First-principles data

DFT-LDA gives Rh₃SbZn₂ (P3̄m1, #164) (-2.4% uniaxial strain along [11-20], other dimensions held) a density of states N(E) averaged over approximately EF ± 0.2 eV of 0.536 states/eV per atom and a stress along the uniaxial loading direction (positive for tension) of -7.826 GPa. vdW-DF-C09 predicts that Hf₇Mo (I4/mmm, #139) (on the lattice of Ta7Mo) has a density of states N(E) averaged over approximately EF ± 0.2 eV of 1.242 states/eV per atom. HSE06 hybrid DFT gives Au₂GaMn (Fm3̄m, #225) (on the lattice of MnRh2Ga) a density of states N(E) averaged over approximately EF ± 0.2 eV of 0.259 states/eV per atom, a spin polarization near the Fermi level of -23.69 % and a maximum local spin moment of 4.116 Bohr magnetons. GGA-PBEsol predicts that ZrRhGa (P-62m) has a density of states N(E) averaged over approximately EF ± 0.2 eV of 0.602 states/eV per atom. r2SCAN meta-GGA predicts that ScSbS (P4/nmm) (+3% uniaxial strain along [001]) has a density of states N(E) averaged over approximately EF ± 0.2 eV of 0.116 states/eV per atom, a strain energy of 7.979 meV/atom and a stress along the uniaxial loading direction (positive for tension) of 3.762 GPa. r2SCAN meta-GGA predicts that Co₂Fe₅Ni (F222, #22) has a density of states N(E) averaged over approximately EF ± 0.2 eV of 0.714 states/eV per atom, a spin polarization near the Fermi level of -67.23 % and a maximum local spin moment of 2.855 Bohr magnetons. DFT-LDA gives AlTiZn (P6₃/mmc, #194) (+1% uniaxial strain along [1-100]) (remark: doubtful) a density of states N(E) averaged over approximately EF ± 0.2 eV of 0.505 states/eV per atom. GGA-PBEsol gives CCr₂Sc₂Si₂ (C2/m, #12) (+1% uniaxial strain along [001]) a density of states N(E) averaged over approximately EF ± 0.2 eV of 0.388 states/eV per atom, a strain energy of 0.647 meV/atom and a stress along the uniaxial loading direction (positive for tension) of 1.534 GPa. HSE06 hybrid DFT gives ErNaTe₂ (R3̄m, #166) a density of states N(E) averaged over approximately EF ± 0.2 eV of 0.930 states/eV per atom, a spin polarization near the Fermi level of -78.18 % and a maximum local spin moment of 2.645 Bohr magnetons. HSE06 hybrid DFT predicts that Cu₄Sc₃ (I4/mmm, #139) has a density of states N(E) averaged over approximately EF ± 0.2 eV of 0.386 states/eV per atom, a spin polarization near the Fermi level of 19.47 % and a maximum local spin moment of 0.332 Bohr magnetons. GGA-PBEsol gives Y6Ga2N (Fm-3m) a density of states N(E) averaged over approximately EF ± 0.2 eV of 0.625 states/eV per atom, a polycrystalline shear modulus in the Voigt-Reuss-Hill approximation of 45.33 GPa, a polycrystalline Young's modulus (Hill) of 111.1 GPa, a C11 of 122.1 GPa, a C12 of 40.07 GPa and a C44 of 48.44 GPa. PBEsol+D3 predicts that Au₂In₃P₂Sb₃ (C2/m, #12) has a density of states N(E) averaged over approximately EF ± 0.2 eV of 0.429 states/eV per atom. r2SCAN meta-GGA gives CoCu₂Sn₄ (C2/m, #12) a density of states N(E) averaged over approximately EF ± 0.2 eV of 0.328 states/eV per atom, a polycrystalline shear modulus in the Voigt-Reuss-Hill approximation of 49.20 GPa, a polycrystalline Young's modulus (Hill) of 125.8 GPa, a VRH Poisson's ratio of 0.279, a longitudinal wave velocity of the polycrystalline aggregate of 4.368 km/s and a vt (polycrystal) of 2.420 km/s. GGA-PBEsol gives Ag₃AuBa₃In₂ (Cm, #8) (+1% biaxial strain in the (100) plane, other dimensions held) a density of states N(E) averaged over approximately EF ± 0.2 eV of 0.666 states/eV per atom, a strain energy of 1.551 meV/atom and an average in-plane stress (σxx + σyy)/2 (tensile > 0) of 0.961 GPa. WC predicts that CuZnO2 (P3m1) has a density of states N(E) averaged over approximately EF ± 0.2 eV of 0.687 states/eV per atom and a mean magnitude of the group velocity on the Fermi surface of 2.130 10⁵ m/s. WC predicts that Ag₅Sc₄Zr (P4/mmm, #123) has a density of states N(E) averaged over approximately EF ± 0.2 eV of 0.970 states/eV per atom. r²SCAN-L gives GaMo (Pm3̄m, #221) a density of states N(E) averaged over approximately EF ± 0.2 eV of 0.954 states/eV per atom, a mean magnitude of the group velocity on the Fermi surface of 5.200 10⁵ m/s and a total-energy difference E − E_I41/amd of 46.76 meV/atom. r2SCAN meta-GGA predicts that Zr4PSe5 (C2/m) (+0.8% biaxial strain in the (001) plane) has a density of states N(E) averaged over approximately EF ± 0.2 eV of 0.332 states/eV per atom, a strain energy of 1.518 meV/atom and an average in-plane stress (σxx + σyy)/2 (tensile > 0) of 1.263 GPa. HSE06 hybrid DFT gives NbRe₄W₂ (I4mm, #107) a density of states N(E) averaged over approximately EF ± 0.2 eV of 0.567 states/eV per atom. r²SCAN+SOC gives AuTa₅ (C2/m, #12) a density of states N(E) averaged over approximately EF ± 0.2 eV of 0.749 states/eV per atom. DFT-LDA predicts that ZrNiGe2 (P4/nmm) (remark: doubtful) has a density of states N(E) averaged over approximately EF ± 0.2 eV of 0.611 states/eV per atom. GGA-PBEsol predicts that Mo₂NiRh (Pmmn, #59) (+1.5% biaxial strain in the (001) plane) has a density of states N(E) averaged over approximately EF ± 0.2 eV of 0.702 states/eV per atom, a strain energy of 9.245 meV/atom and an average in-plane stress (σxx + σyy)/2 (tensile > 0) of 7.198 GPa. GFN1-xTB (tight binding) gives Si (Pm-3m) (+2.25% biaxial strain in the (001) plane, other dimensions held) a density of states N(E) averaged over approximately EF ± 0.2 eV of 0.661 states/eV per atom, a mean magnitude of the group velocity on the Fermi surface of 7.906 10⁵ m/s, a strain energy of 14.78 meV/atom and an average in-plane stress (σxx + σyy)/2 (tensile > 0) of 5.722 GPa. HSE06 hybrid DFT predicts that CCa₂IrZn (P4/mmm, #123) (at 20 GPa) has a density of states N(E) averaged over approximately EF ± 0.2 eV of 0.338 states/eV per atom.